Calculated properties

Within HSEsol, Ti7CN6 (C2/m) is found to have an electronic density of states near the Fermi level (within about 0.4 eV) of 0.315 states/eV per atom.
Within r2SCAN, a neutral Au-on-Bi antisite defect in AuBiAs (No. 198) (24-atom simulation cell) is found to have an electronic density of states near the Fermi level (within about 0.4 eV) of 0.436 states/eV per atom.
Within mTASK, a neutral Br vacancy in VBr2I (Cmcm) (32-atom cell) is found to have an electronic density of states near the Fermi level (within about 0.4 eV) of 0.275 states/eV per atom, a spin polarisation in the vicinity of the Fermi level of 99.88 %, a net spin magnetic moment per cell of 17 μ_B and a largest atomic spin magnetic moment of 2.399 μ_B.
Within HSE06, Bi substituting for P in Rh3P2 (C222) (1 in 12) is found to have an electronic density of states near the Fermi level (within about 0.4 eV) of 0.270 states/eV per atom.
Cd on the Ca site in CaPtSiGe2 (No. 107) (1/5 substitution) was studied in PBEsol, where its electronic density of states near the Fermi level (within about 0.4 eV) equals 0.327 states/eV per atom.
Within HSE06, Rh3NiAl4 (No. 123) is found to have an electronic density of states near the Fermi level (within about 0.4 eV) of 0.263 states/eV per atom.
Within HSE06, Mg2CrMn3S8 (No. 166) is found to have an electronic density of states near the Fermi level (within about 0.4 eV) of 0.270 states/eV per atom, a spin polarisation in the vicinity of the Fermi level of 100 % and a largest atomic spin magnetic moment of 4.153 μ_B.
Within PBEsol, Mg on the Mn site in MnCoPd3Ni3 (No. 99) (1/4 substitution) is found to have an electronic density of states near the Fermi level (within about 0.4 eV) of 1.147 states/eV per atom, a spin polarisation in the vicinity of the Fermi level of -49.13 %, a net spin magnetic moment per cell of 29.08 μ_B and a largest atomic spin magnetic moment of 3.444 μ_B.
Within r2SCAN, the neutral B interstitial in perovskite LiNiH3 (40-atom simulation cell) is found to have an electronic density of states near the Fermi level (within about 0.4 eV) of 0.143 states/eV per atom.
Within HSE06, Zr6VSb2 (P31m) is found to have an electronic density of states near the Fermi level (within about 0.4 eV) of 0.618 states/eV per atom.
Within PBEsol, La on the Y site in Y2Rh3Ge (No. 166) (1/8 substitution) is found to have an electronic density of states near the Fermi level (within about 0.4 eV) of 0.524 states/eV per atom.
Within vdW-DF, TiPt3S3Te4Se (No. 8) is found to have an electronic density of states near the Fermi level (within about 0.4 eV) of 0.275 states/eV per atom.